tantalum diarsenide (C2/m), neutral antisite tantalum on the arsenic sublattice (5-fold site), 36-atom simulation cell, As-rich chemical potentials
functional: r2SCAN+D3(BJ)-ATM
defect formation enthalpy ΔHf: 4.97 eV

Cd2Zn3Se2Te3 (Cm), (010) surface, 6.4 Å film
functional: N12-SX
theoretical electronic band gap: 2.50 eV